[r2SCAN] Sc6Ag5Sn [Immm, #71], (001) slab, 21.7 Å film: WF = 3.71 eV